{"compound": "V4O7F5", "space_group": "No. 1", "method": "r²SCAN+U shifted to the HSE06 gap", "static index of refraction (electronic only)": 2.07, "ε_∞": 4.30, "n at 589 nm": 2.17, "optical anisotropy Δn in the long-wavelength limit": 0.316, "birefringence Δn at 589 nm": 0.337, "V_d": 12}
{"compound": "Ba2Au3Al4Sn", "space_group": "No. 115", "method": "r²SCAN", "unscreened plasma frequency [eV]": 4.13, "root-mean-square Fermi velocity [×10⁵ m/s]": 5.75, "product of resistivity and mean free path [×10⁻¹⁶ Ω m²]": 17.4, "minimum plasma frequency [eV]": 2.79, "maximum plasma energy ħω_p [eV]": 4.66, "electrical resistivity times electron mean free path (ρ·λ) for transport along the best axis [×10⁻¹⁶ Ω m²]": 13.6}
{"compound": "ordered In2.5Ga0.5Sn", "space_group": "No. 55", "method": "r²SCAN", "indium 5s occupation number per atom": 1.3, "normalized first moment of the occupied In 5s projected density of states about E_F [eV]": -4.44, "indium 5p occupation number per atom": 1.7, "normalized first moment of the occupied In 5p projected density of states about E_F [eV]": -3.78, "gallium 4s occupation number per atom": 1.4, "normalized first moment of the occupied Ga 4s projected density of states about E_F [eV]": -5.24}
{"compound": "Ba4InO2", "space_group": "No. 46", "method": "r²SCAN+rVV10", "barium 5p occupation number per atom": 5.9, "normalized first moment of the occupied Ba 5p projected density of states about E_F [eV]": -13.95, "indium 5s occupation number per atom": 1.7, "normalized first moment of the occupied In 5s projected density of states about E_F [eV]": -4.72, "indium 5p occupation number per atom": 3.3, "normalized first moment of the occupied In 5p projected density of states about E_F [eV]": -0.59}
{"compound": "ZnPd3O6", "space_group": "No. 65", "method": "r²SCAN shifted to the HSE06 gap", "theoretical absorption onset energy minus bandgap [eV]": 0.22, "direct absorption onset at α = 10 μm⁻¹ [eV]": 1.90, "α at 589 nm (direct transitions only) [per μm]": 8.6, "theoretical maximum power conversion efficiency of a 0.5 μm thick solar cell from direct absorption [%]": 27.8}
{"compound": "Ca6V2N6H", "space_group": "R-3", "method": "r²SCAN", "closest V–N contact distance [angstrom]": 1.82, "closest Ca–N contact distance [angstrom]": 2.45, "closest Ca–H contact distance [angstrom]": 2.69}
{"compound": "CoScCl6", "space_group": "No. 5", "method": "r²SCAN+U+rVV10", "effective mass of holes at an angle of 3° to [101] [m_e]": 1.6, "hole effective mass along [010] [m_e]": 3.4, "effective mass of holes at an angle of 4° to [10−1] [m_e]": 20}
{"compound": "ordered PbSe0.5S0.5", "space_group": "No. 166", "method": "r²SCAN+rVV10", "closest Pb–S contact distance [angstrom]": 2.98, "closest Pb–Se contact distance [angstrom]": 3.06}
{"compound": "Rb2PdI4", "space_group": "No. 123", "method": "r²SCAN+rVV10", "in-plane (ab) hole effective mass [m_e]": 0.63, "hole effective mass along c [m_e]": 5.5}
{"compound": "monoclinic tridymite (silica)", "space_group": "No. 9", "method": "r²SCAN+SOC", "r2SCAN band gap with spin-orbit coupling [eV]": 6.36, "measured": "SiO2 (amorphous, fused silica): band gap 9.0 eV (298 K)"}
{"compound": "SrLaIr4Ge4", "space_group": "No. 123", "method": "r²SCAN", "imaginary part of the dielectric constant due to interband transitions at 3 eV": 14, "imaginary part of the dielectric constant due to interband transitions at 5 eV": 8.9}
{"compound": "Sr3Pt7In2", "space_group": "No. 166", "method": "r²SCAN", "volume-normalized absorption cross section of a small nanosphere in water (400–700 nm) [μm²/μm³]": 20, "volume-normalized absorption cross section of a small nanosphere in water (700–1350 nm) [μm²/μm³]": 4.8}